Calculated properties

r²SCAN gives SrBe₂WO₆ [I4₁/a] a magnetization M of 0.0 μB per atom.
r²SCAN+U+rVV10 gives CsCrF₄ [C2/c] (remark: the magnetic order is undecided) a magnetization M of 0.5 μB per atom.
r²SCANh predicts that Li2MgS2 [P3m1] has a magnetization M of 0.0 μB per atom.
GGA-PBE predicts that Nb4NiB4 [Immm] has a magnetization M of 0.0 μB per atom.
r²SCAN+rVV10 gives MnSO₄ (manganese sulfate) [Cmcm] a magnetization M of 0.0 μB per atom.
r²SCAN+U predicts that Li3MnO4 [Pmn21] (remark: the magnetic order is undecided) has a magnetization M of 0.2 μB per atom.
r²SCAN gives Pd₂In [I4/mmm] a magnetization M of 0.0 μB per atom.
r²SCAN+rVV10 gives KNaPd2S4 [P21/m] a magnetization M of 0.0 μB per atom.
r²SCAN predicts that YbMnSb₂ [P4/nmm] has a magnetization M of 0.0 μB per atom.
GGA-PBEsol predicts that Fe3SnSb2 [Cmmm] has a magnetization M of 0.0 μB per atom.
GGA-PBE predicts that Li₂CoW₂O₈ [P1̄] has a magnetization M of 0.0 μB per atom.
GGA-PBE predicts that PrSiB₃ [P4/mbm] (remark: 4f moments left out) has a magnetization M of 0.0 μB per atom.
r²SCAN gives cubic tin telluride a magnetization M of 0.0 μB per atom.
r²SCAN gives KCu₅S₄ [P4̄m2] a magnetization M of 0.0 μB per atom.
r²SCAN gives V₂FePd₃ [Cmmm] a magnetization M of 0.0 μB per atom.
GGA-PBE predicts that Mo₂SF [P6̄m2] has a magnetization M of 0.0 μB per atom.